[vdW-DF3-opt2] Cu₂NiAsS₄ [No. 121], Ni-site Cd (Cd_Ni), 1 of 4 replaced: density of states within about 0.4 eV of the Fermi energy = 0.459 states/eV per atom
[rVV10] 1T-zirconium(IV) telluride [No. 164], Zr-site K (K_Zr), 1 of 9 replaced: density of states within about 0.4 eV of the Fermi energy = 0.404 states/eV per atom
[hybrid DFT (HSE06)] ZrTi₂MoN₂ [No. 10]: density of states within about 0.4 eV of the Fermi energy = 0.333 states/eV per atom
[DFT (PBEsol)] Mg₉LaY₂ [No. 12], neutral Mg vacancy defect (Vac_Mg) (site 1 of 3), periodic cell with 36 atoms: density of states within about 0.4 eV of the Fermi energy = 0.943 states/eV per atom
[r2SCAN+rVV10] Mn₂FePtNi₄ [No. 65]: density of states within about 0.4 eV of the Fermi energy = 0.514 states/eV per atom, spin polarisation in the vicinity of the Fermi level = -33.95 %, largest atomic spin magnetic moment = 3.725 Bohr magnetons, enthalpy of mixing ΔH_mix from the Cmmm end members Mn₃PtNi₄ and Fe₃PtNi₄ = 5.863 meV/atom
[DFT (PBEsol)] Ta₈Pt [No. 69], Ta-site Ti (Ti_Ta) (next to 8 Ta), 1 of 32 replaced: density of states within about 0.4 eV of the Fermi energy = 0.907 states/eV per atom
[OFR2] BaInAs [Pnma]: density of states within about 0.4 eV of the Fermi energy = 0.218 states/eV per atom
[r2SCAN+D3(BJ)-ATM] Be₃Nb [No. 166], neutral Nb vacancy defect (Vac_Nb) (16-fold site), periodic cell with 48 atoms: density of states within about 0.4 eV of the Fermi energy = 0.325 states/eV per atom
[HSEsol] La₂Ir₅B₄ [No. 69], neutral B vacancy defect (Vac_B), periodic cell with 33 atoms: density of states within about 0.4 eV of the Fermi energy = 0.146 states/eV per atom
[DFT (r2SCAN)] Ca5Ir3O12 [P-62m], Co substituting for Ir, 1 in 6 (remark: doubtful: the cells may be in different spin or electronic states, so their differences needn't come from the stated change): density of states within about 0.4 eV of the Fermi energy = 0.312 states/eV per atom
[hybrid DFT (HSE06)] CaAu₆Si₂ [No. 123]: density of states within about 0.4 eV of the Fermi energy = 0.255 states/eV per atom
[DFT (PBEsol)] Sr₂TiPd₃As₄ [No. 115], neutral Pd-on-Ti antisite (Pd_Ti), periodic cell with 40 atoms: density of states within about 0.4 eV of the Fermi energy = 0.415 states/eV per atom
[optB86b-vdW] TiWNi₂Si₂ [No. 11], Ni-site Mn (Mn_Ni) (site 2 of 2), 1 of 8 replaced: density of states within about 0.4 eV of the Fermi energy = 0.594 states/eV per atom
[r2SCAN+rVV10+SOC] Sn5Ge4Si [C2]: density of states within about 0.4 eV of the Fermi energy = 0.074 states/eV per atom
[hybrid DFT (HSE06)] Hf4Zr2TiN7 [R3m]: density of states within about 0.4 eV of the Fermi energy = 0.284 states/eV per atom
[DFT (PBEsol)] NbCo₃C₄ [No. 221]: density of states within about 0.4 eV of the Fermi energy = 0.466 states/eV per atom, modulus of rigidity (Hill average) = 141.5 GPa, aggregate Young's modulus Y (VRH) = 368.0 GPa, largest normal-mode wavenumber at the simulation cell's Brillouin-zone center = 755.6 1/cm, polycrystalline Poisson's ratio ν (Hill average) = 0.300, longitudinal sound speed in the polycrystalline material = 8.123 km s⁻¹